Simulation summary

Ho2Ta2C3 (C2/m) by r²SCAN → incompressibility 167 GPa
Ba3Si6O12N2 (P-3) by r²SCAN → E_f -2.93 eV/atom